DFT results

BAsO3 (R3)
functional: DFT-r2SCAN
density ρ: 1.39 g/cm³
decomposition energy (negative if stable): 44 meV/atom
E_coh: 5.38 eV per atom

NaRu2O4 (P-1)
functional: r2SCAN+rVV10
density ρ: 5.75 g/cm³
E_coh: 4.98 eV per atom

Cu2O2Cl (P21/m)
functional: DFT-r2SCAN
density ρ: 4.12 g/cm³
decomposition energy (negative if stable): 93 meV/atom
E_coh: 3.58 eV per atom

LiSi2BO6 (P1)
functional: DFT-PBEsol
density ρ: 2.65 g/cm³

TiCo3Si2 (P6/mmm)
functional: DFT-PBE
density ρ: 6.32 g/cm³
decomposition energy (negative if stable): 123 meV/atom
E_coh: 5.43 eV per atom
density of states at the Fermi level: 0.81 per eV per atom

VMoO3F (Amm2)
functional: r2SCAN+U
density ρ: 5.26 g/cm³
decomposition energy (negative if stable): 17 meV/atom
density of states at the Fermi level: 0.15 per eV per atom

RbAg2BS3 (Pmmn)
functional: DFT-r2SCAN
density ρ: 4.19 g/cm³
decomposition energy (negative if stable): 29 meV/atom
E_coh: 3.69 eV per atom

TiVMoB7 (R-3m)
functional: DFT-r2SCAN
density ρ: 5.45 g/cm³
decomposition energy (negative if stable): 15 meV/atom
E_coh: 6.52 eV per atom
density of states at the Fermi level: 0.29 per eV per atom

LaReN3 (Pm-3m)
functional: DFT-r2SCAN
density ρ: 9.90 g/cm³
decomposition energy (negative if stable): -76 meV/atom
density of states at the Fermi level: 0.20 per eV per atom

cubic rubidium borohydride (F-43m)
functional: DFT-PBE
density ρ: 1.91 g/cm³
decomposition energy (negative if stable): -203 meV/atom
E_coh: 3.08 eV per atom
observed: RbBH4 (cubic, Fm-3m): density 1.92 g/cm³

thallium hexachlorostannate (Fm-3m)
functional: DFT-PBE
density ρ: 4.53 g/cm³
decomposition energy (negative if stable): -52 meV/atom
E_coh: 2.82 eV per atom

Sr2CoCrO5 (Ima2)
functional: r2SCAN+U
density ρ: 5.13 g/cm³

Yb3Si5 (P-62m)
functional: DFT-r2SCAN
density ρ: 6.93 g/cm³
decomposition energy (negative if stable): 8 meV/atom
E_coh: 4.27 eV per atom
density of states at the Fermi level: 0.86 per eV per atom

Ca2FeCrO6 (P21/c)
functional: r2SCAN+U
density ρ: 4.37 g/cm³

LiAgIn2Te4 (P-42c)
functional: DFT-r2SCAN
density ρ: 5.27 g/cm³
E_coh: 2.86 eV per atom

Y3Mg3MnGe2 (P-62m)
functional: DFT-PBE
density ρ: 4.49 g/cm³
decomposition energy (negative if stable): 32 meV/atom
E_coh: 3.61 eV per atom
density of states at the Fermi level: 0.48 per eV per atom